The (001) facet of scandium gallium nitride (Sc4GaN5) [#71] (film 7.8 angstroms in thickness) was studied in optPBE-vdW, where its VBM depth below vacuum equals 3.45 eV.